Compound  Space group  System  Method  Result  measured
β-GeTe  -  (001)-plane biaxial strain: +3%, cell clamped out of plane  r2SCAN meta-GGA  theoretical bandgap 0.20 eV  unstrained GeTe (R3m): optical gap 0.8 eV (crystalline, approximate absorption edge, probably Burstein-shifted above the true gap)
BiF3  Fm-3m  -  GGA-PBE  orientationally averaged effective hole mass (harmonic average) 1.920 m_e  -